Simulation summary

Calculations on Zr$_4$CoCu(1 0 0) in P4/mcc, no. 124 with BEEF-vdW, on RPBE's structures yield an adsorption energy of H by BEEF-vdW of -0.90 eV.

Calculations on Ni$_3$Al$_7$(1 1 1) in Im$\bar{3}$m, no. 229 with BEEF-vdW, on RPBE's structures yield an adsorption energy of H by BEEF-vdW of -0.33 eV, an adsorption energy of CO by BEEF-vdW of -1.48 eV and an adsorption energy of H less that of CO by BEEF-vdW of 1.16 eV.

With BEEF-vdW, on RPBE's structures, we obtain for Ca$_2$Pd$_5$As$_2$(0 0 1) in P4/mmm, no. 123 an adsorption energy of H by BEEF-vdW of 0.46 eV, an adsorption energy of CO by BEEF-vdW of -0.54 eV and an adsorption energy of H less that of CO by BEEF-vdW of 1.00 eV.

Calculations on the (11-20) surface of Ta2CuGa3 in P63/mmc with BEEF-vdW, on RPBE's structures yield an adsorption energy of H by BEEF-vdW of -0.54 eV.

With BEEF-vdW, on RPBE's structures, we obtain for orthorhombic Cu$_2$GeSe$_3$(0 1 0) in Imm2, no. 44 an adsorption energy of H by BEEF-vdW of 0.43 eV.

With BEEF-vdW, on RPBE's structures, we obtain for Pd$_{20}$Te$_7$(01$\bar{1}$2) in R$\bar{3}$, no. 148 an adsorption energy of H by BEEF-vdW of -0.32 eV, an adsorption energy of S by BEEF-vdW of -1.27 eV and an adsorption energy of H less that of S by BEEF-vdW of 0.96 eV.